DFT results

crystal & system & theory & remark & ⁷¹Ga C_Q [MHz] \\
\hline
amorphous InGaZnO$_{4}$ & Ga atom (bonded to 5 O; 3.56 Å from the defect) at an O vacancy holding two H (charge 0; as two H on metals; the missing O was bonded to 2 In and 1 Ga; nearest metals In at 2.0 Å, Ga at 2.0 Å, In at 2.9 Å, Ga at 3.6 Å and Ga at 3.9 Å) & HSE06 on r2SCAN geometries & such values missed their lab check; a learned potential made the glass; includes a lasting rearrangement of the glass; the sign means little, as η is near 1 & -21.2 \\